Within r²SCAN, a (0 1 0)-oriented surface of Ba2Se3 (Cmc2_1) (film thickness 8.8 Å) (remark: doubtful: it includes the strain energy of another functional's geometry) is found to have a surface formation energy of 0.32 J m⁻².